First-principles data

clean Ge(001)-2×1, reaction PH3(g) → PH2* + H* (dissociative adsorption; PH2 goes to the Ge atom and H to the Sn atom) at neighbouring atoms of two dimers in one row (bare Ge and bare Sn), 2.56 nm² cell
functional: r²SCAN+rVV10
interatomic distance of the newly created P-Ge bond in the reaction product: 2.35 angstrom
interatomic distance of the newly created H-Sn bond in the reaction product: 1.72 angstrom

5-layer stack of WSe2 in AbA BcB CaC AbA CaC stacking, sites lettered from the bottom, anions in capitals
functional: rev-vdW-DF2
remark: not checked against measurements
vertical distance between the adjacent surface atomic planes of layers 1 and 2, counted from the bottom: 3.184 angstrom
vertical distance between the adjacent surface atomic planes of layers 2 and 3, counted from the bottom: 3.184 angstrom
vertical distance between the adjacent surface atomic planes of layers 3 and 4, counted from the bottom: 3.184 angstrom
vertical distance between the adjacent surface atomic planes of layers 4 and 5, counted from the bottom: 3.184 angstrom